DFT results

PBEsol predicts that triclinic MnIrB2P2 (No. 1) (at 4 gigapascals) (remark: doubtful: the cells may differ in a second way, such as a distortion that only some of them made, so their differences needn't come from the stated change) has a mean density of states in a window of roughly ±0.2 eV centred on EF of 0.155 states/eV per atom.
Experimentally, KBr (cubic, Fm-3m) has a density of 2.75 g/cm³ (specific gravity). PBEsol gives hexagonal KBr (No. 194) a mass per unit volume of 2.291 g/cm^3, a mean distance to the closest neighbouring atom of 3.203 Å, a lattice parameter along the a axis of 5.547 Å, a cell parameter along the c axis of 6.474 Å and a min. NN distance for K of 3.203 Å.
MACE-MPA-0 (machine-learned potential) predicts that tetragonal NbSiC2 (No. 115) has a G_VRH of 38.51 GPa, a modulus of elasticity (Hill average) of 106.0 GPa, an elastic stiffness coefficient c11 of 219.1 GPa, an elastic stiffness coefficient c12 of 83.19 GPa, an elastic stiffness coefficient c13 of 117.9 GPa and an elastic stiffness coefficient c33 of 219.5 GPa.
GW (G₀W₀@PBE) gives orthorhombic HfZrO4 (No. 65) (uniaxial [001] strain of +1.6%, laterally clamped) a calculated min. direct gap of 5.196 eV.
PBEsol predicts that tetragonal Sr2HfRuO6 (No. 87) (+1.6% [100] uniaxial strain) has a V/N of 12.8 Å³/atom.
PBEsol gives monoclinic TaW6Mo (No. 10) (+2% biaxial strain parallel to (001)) a mean density of states in a window of roughly ±0.2 eV centred on EF of 0.420 states/eV per atom, an energy relative to the unstrained structure of 19.06 meV/atom and an average of the two in-plane principal stresses (tension taken as positive) of 9.675 GPa.
r2SCAN gives L12 TaRh3 a formation energy of -0.65 eV atom⁻¹.
r2SCAN+D3(BJ) gives AuGaSSe (Cm) (-1% biaxial strain in the (001) plane) a calculated energy gap of 0.00 eV.
PBEsol gives Hg2Nb2O7 (Fd-3m) (+1% biaxial strain in the (001) plane) a V/N of 13.1 Å³/atom.
r2SCAN gives BaSnHf2O6 (Pmm2) a first-shell O bond distance (max.) of 2.176 Å.
PW91 gives tetragonal K2NiO2 (No. 139) (-1.2% biaxial strain parallel to (001)) a net spin moment of 0.40 μB per atom.
PBE gives tetragonal FePt2Ni (No. 123) (at 3 gigapascals) an ωp ∥ c of 5.688 eV, a direction-averaged ρλ of 8.281 10⁻¹⁶ Ω m², a (ρλ)_ab of 7.960 10⁻¹⁶ Ω m² and a ρ × λ parallel to the c axis of 9.008 10⁻¹⁶ Ω m².
PBE predicts that cubic K2SnBr6 (Fm-3m) (-1.5% biaxial strain in the (110) plane, other dimensions held) has a mean distance to the closest neighbouring atom of 2.893 Å, a shortest bond length from Sn to its first coordination sphere of 2.638 Å and a first-shell Sn bond distance (max.) of 2.641 Å.
PBE predicts that Ta2MoOs (Fm-3m) (-1.5% biaxial strain in the (001) plane) has a lowest q = 0 optical phonon frequency ν_opt (minus sign if imaginary) of 157.5 cm^-1.
PET-OMat-S (machine-learned potential) gives ScInYN3 (C2/m) (remark: without LO-TO splitting) a maximum zone-center phonon frequency (no LO-TO splitting) of 597 cm^-1.
PBE gives tetragonal Sr3Ti2HfO9 (No. 123) (+0.75% biaxial strain parallel to (001)) a V/N of 13.1 Å³/atom.
PBEsol gives hexagonal Co3Rh (No. 187) a (ρλ)_ab of 6.356 10⁻¹⁶ Ω m² and a ρ × λ parallel to the c axis of 7.311 10⁻¹⁶ Ω m².
PBE predicts that W2CO (Cc) (at 6 GPa) has a lattice parameter along the a axis of 5.719 Å, a unit-cell edge length b of 9.974 Å, a cell parameter along the c axis of 5.888 Å, a mass per unit volume of 15.65 g/cm^3, a mean distance to the closest neighbouring atom of 2.158 Å and a shortest bond length from O to its first coordination sphere of 2.163 Å.
PBE gives cubic AuGa3 (No. 223) (at 5 gigapascals) a calculated energy gap of 0.00 eV.
PBEsol gives orthorhombic SbVO4 (No. 65) (with the lattice vectors of SbNbO4) a mean distance to the closest neighbouring atom of 2.060 Å and an avg. NN distance at the V site (6 neighbors) of 2.046 Å.
r2SCAN gives tetragonal BaHfO2S (No. 123) (with the lattice vectors of PbHfO2S) (remark: doubtful) a hole eff. mass (directional harmonic avg.) of 1.552 m0.
PBE predicts that Y2InP3 (P-6m2) has a mean density of states in a window of roughly ±0.2 eV centred on EF of 0.202 states/eV per atom.
r2SCAN predicts that monoclinic NaLiY2Se4 (No. 8) has a V/N of 24.2 Å³/atom.
PBE+U predicts that Gd3Si2O8Br (Ima2) has a lattice parameter along the a axis of 18.36 Å, a unit-cell edge length b of 6.353 Å and a cell parameter along the c axis of 7.014 Å.